amorphous SiO2 with an areal OH density of 4.1 groups/nm², reaction O-H* + (O)2Zr(C5H5)(NMe2)* → (O)3Zr(C5H5)* + HNMe2 (later ligand exchange; following O-H* + ZrCp(NMe2)3 → O-Zr(C5H5)(NMe2)2* + HNMe2 and then O-H* + O-Zr(C5H5)(NMe2)2* → (O)2Zr(C5H5)(NMe2)* + HNMe2; the grafted Zr is bonded to two O of the surface), in-plane supercell area 1.45 nm² / transition-state theory on RPBE//r2SCAN+rVV10 (remark: r2SCAN+rVV10 missed its lab check on barriers; may be largely strain; one patch of a glass that a learned potential made) / log10 of the rate constant of crossing the barrier in s⁻¹ (100 °C): 11.5 / log10 of the rate constant of crossing the barrier in s⁻¹ (200 °C): 11.7 / log10 of the rate constant of crossing the barrier in s⁻¹ (300 °C): 11.9 / log10 of the rate constant of crossing the barrier in s⁻¹ (400 °C): 12.0
otherwise H-covered 4H-SiC(000-1) with bilayer steps, reaction CH3* + H* → CH4(g) (recombinative desorption) at two neighbouring atoms of a step's edge (Si-CH3 and Si-H), 2.62 nm² cell / transition-state theory on ωB97M-V//r2SCAN+rVV10 with a CCSD(T) cluster correction (remark: r2SCAN+rVV10 missed its lab check on barriers; a spin crossing wasn't calculated; a state with two lone dangling bonds may have a lower, spin-polarized form) / log10 of the rate constant of crossing the barrier in s⁻¹ (1100 °C): -0.4 / log10 of the rate constant of crossing the barrier in s⁻¹ (1350 °C): 1.7 / log10 of the rate constant of crossing the barrier in s⁻¹ (1600 °C): 3.3
bare (0001) surface of β-Si3N4, etch step *NH + HBr(g) → Br (on 1 Si) + *NH-H (HBr splitting its H-Br bond; once the site has reacted with 1 HBr), A_cell = 1.50 nm² / transition-state theory on r2SCAN+rVV10 (remark: not checked against measurements; the surface is metastable, as it has a lower form) / log10 of the rate constant of crossing the barrier in s⁻¹ (from the adsorbed state, 25 °C): 11.4 / log10 of the rate constant of crossing the barrier in s⁻¹ (from the adsorbed state, 250 °C): 12.1
Cl-terminated Si(100)-(2×1), one Cl per dimer atom, etch step (*Ge)SiCl3 + Cl(g) → *Ge• + SiCl4(g) (Cl• breaking the last Si-Ge back bond, from the Si side; once the site has reacted with 2 Cl2; Ge in place of two of the site's Si neighbours), 1.18 nm² slab cell / transition-state theory on HSE06-D3(BJ)//r2SCAN+rVV10 with a ωB97M-V cluster correction (remark: r2SCAN+rVV10 missed its lab check on barriers; includes the strain of a crowded layer; semilocal DFT tends to lower or remove radicals' barriers) / log10 of the rate constant of crossing the barrier in s⁻¹ (from the adsorbed state, 25 °C): 2.1 / log10 of the rate constant of crossing the barrier in s⁻¹ (from the adsorbed state, 250 °C): 6.6
Ge(100)-(2×1):H with one H per dimer atom, etch step (*Ge)2(*GeH)GeH + HF(g) + H2O(g) → (*Ge)(*GeH)GeHF + *GeH + H2O(g) (HF breaking the Ge-Ge back bond, with H2O as the proton's relay), A_cell = 1.28 nm² / transition-state theory on HSE06-D3(BJ)//r2SCAN+rVV10 with a ωB97M-V cluster correction (remark: r2SCAN+rVV10 missed its lab check on barriers) / log10 of the rate constant of crossing the barrier in s⁻¹ (from the adsorbed state, 25 °C): -20.2 / log10 of the rate constant of crossing the barrier in s⁻¹ (from the adsorbed state, 250 °C): -6.4 / log10 of the rate constant of crossing the barrier in s⁻¹ (from the adsorbed state, 600 °C): 0.9
otherwise adsorbate-free Ge(001)-(2×1), reaction Cl* + H* → HCl(g) (recombinative desorption) at neighbouring atoms of two dimers in one row (Ge-Cl and Sn-H), in-plane supercell area 2.56 nm² / transition-state theory on r2SCAN+rVV10 (remark: this method missed its lab check on barriers; the products lie above the transition state) / log10 of the rate constant of crossing the barrier in s⁻¹ (300 °C): 3.6 / log10 of the rate constant of crossing the barrier in s⁻¹ (400 °C): 5.0 / log10 of the rate constant of crossing the barrier in s⁻¹ (500 °C): 6.0
otherwise Cl-passivated Si(001)-2×1 surface, reaction Cl* + H* → HCl(g) (recombinative desorption) at the two atoms of one dimer (Ge-Cl and Ge-H), in-plane supercell area 2.36 nm² / transition-state theory on r2SCAN+rVV10 (remark: this method missed its lab check on barriers; the products lie above the transition state) / log10 of the rate constant of crossing the barrier in s⁻¹ (400 °C): 0.5 / log10 of the rate constant of crossing the barrier in s⁻¹ (600 °C): 3.4 / log10 of the rate constant of crossing the barrier in s⁻¹ (800 °C): 5.2 / log10 of the rate constant of crossing the barrier in s⁻¹ (1000 °C): 6.5
adsorbate-free Si(001)-2×1 with one Ga atom on the nearest crystallographically similar top site not bonded to the site, reaction Si2H6(g) → Si2H5* + H* (dissociative adsorption) at the two atoms of one dimer (bare Si and bare Si), in-plane supercell area 2.36 nm² / transition-state theory on rev-vdW-DF2//r2SCAN+rVV10 (remark: r2SCAN+rVV10 missed its lab check on barriers) / log10 of the rate constant of crossing the barrier in s⁻¹ (from the adsorbed state, 800 °C): 10.3 / log10 of the rate constant of crossing the barrier in s⁻¹ (from the adsorbed state, 1000 °C): 10.5
W(110) with its terrace covered by 3.5 I per nm², etch step *WI + *I → WI2(g) (the W is an adatom, and takes I from the terrace), 1.13 nm² slab cell / transition-state theory on RPBE//r2SCAN+rVV10 (remark: not checked against measurements; another form of the site takes a further ligand with no barrier; the products lie above the transition state) / log10 of the rate constant of crossing the barrier in s⁻¹ (25 °C): 10.8 / log10 of the rate constant of crossing the barrier in s⁻¹ (250 °C): 11.6 / log10 of the rate constant of crossing the barrier in s⁻¹ (600 °C): 12.0